Calculated properties

PbSnSSe (R3m), pressure: 1.5 GPa / GGA-PBEsol / min. optical phonon freq. at Γ (imag. as negative) 60.53 cm-1
MnNbAl (P63/mmc) / HSE06 hybrid DFT (remark: doubtful) / electronic DOS in a window of about ±0.2 eV centered on the Fermi energy 0.490 states/eV per atom
MgCN2 (P63/mmc) / HSE06 hybrid DFT / calculated VBM–CBM gap 4.97 eV
MnIrPtAu (Pmmm) / r2SCAN+SOC (remark: not the ground state) / magnetization M 1.12 Bohr magnetons per atom
CaSe2 (C2/m) / PBEsol+D3(BJ) (remark: doubtful: it includes the strain energy of another functional's geometry) / formation energy from the elements -1.18 eV atom⁻¹
MoSe3 (P21/c) / HISS / electronic DOS in a window of about ±0.4 eV centered on the Fermi energy 0.250 states/eV per atom
CsKBr2 (R-3m) / PET-MAD-S 1.6 (machine-learned potential) / single-crystal elastic constant C44 11.36 GPa / ν (Hill average) 0.259 / longitudinal wave velocity of the polycrystalline aggregate 2.592 km/s / v_t (polycrystal) 1.478 km/s / elastic-constant Debye temperature T_D 140.7 K
Ga3Al3P5As (P3m1) / PET-MAD-S 1.6 (machine-learned potential) (remark: without LO-TO splitting) / maximum zone-center phonon frequency (no LO-TO splitting) 470 cm-1